First-principles data

modified pyrochlore RbNiCrF6 [Imma] / r²SCAN+U+rVV10 / ρ_calc: 3.92 g/cm³ / ΔE vs. competing phases: -1 meV per atom
K2MnPdCl6 [P21/c] / r²SCAN+U / E_form: -1.6 eV per atom